With RPBE energies in a Boltzmann average over cells with 0 to 3 CO, we obtain for the Pt/Rh(111) surface strained by +2% at 100 °C a degree of surface coverage by CO of 0.24 ML. Calculations on Ni3Zn/Co/Ni(111) at +2% strain, 210 °C with RPBE energies in a Boltzmann average over cells with 0 to 3 CO yield a degree of surface coverage by CO of 0.49 ML.